Computed values

| crystal | space group | system | theory | remark | result | observed |
|---|---|---|---|---|---|---|
| Pb3HfSn2O9 | Cmmm | - | MACE-MPA-0 (machine-learned potential) | without LO-TO splitting | highest optical phonon frequency at Γ 746 1/cm | - |
| GeSi4C5 | Cm | - | GFN1-xTB (tight binding) | - | harmonic average of the effective mass of holes over crystal directions 0.699 m_e | - |
| Gd3Y3Fe23 | R3m | - | PBE+U | - | atomic volume 15.1 A^3/atom | - |
| Ta2O5 (tantala) | I4/mmm | - | HSE06@PBE | - | computed VBM–CBM gap 3.46 eV | Ta2O5 (phase not stated): band gap 3.9 eV |
| TiAl (titanium aluminide) | Pm-3m | same cell size and shape as TiCu | DFT (LDA) | - | electronic density of states near the Fermi level (within about 0.2 eV) 0.977 states/eV per atom; Fermi-surface average of vF 3.008 10⁵ m/s | - |
| PbZnTe2 | R-3m | at 3 GPa | DFT (r2SCAN) | - | volume strain εV -5.192 % | - |
| TiPtSi | F-43m | at 16 GPa | DFT (LDA) | - | computed direct band gap 1.675 eV | - |
| ordered Sn0.25Si0.75C | Pmm2 | - | vdW-DF | doubtful: it includes the strain energy of another functional's geometry | heat of formation 0.72 eV/atom | - |